Fe4Ni3Pt (space group I4/mmm)
functional: GGA-PBEsol
mixing enthalpy with respect to P4/mmm FePt and P4/mmm FeNi: 4.561 meV atom⁻¹

Fe2NiPt (space group #123)
functional: GGA-PBEsol
mixing enthalpy with respect to P4/mmm FePt and P4/mmm FeNi: -18.34 meV atom⁻¹